Computed values

monoclinic MgSnP<sub>2</sub>O<sub>8</sub> (C2/m), Sn-site Pb, 1-in-4 replacement
functional: DFT-HSE06
computed largest E<sub>g</sub> near the Fermi energy: 3.454 eV
computed E<sub>gap</sub> (HOMO-LUMO): 3.454 eV

Ba3Zr2TaO9 (P-3m1), Hf substituting for Zr, 1 in 4
functional: r2SCAN+SOC
substitution energy E<sub>sub</sub>: -0.15 eV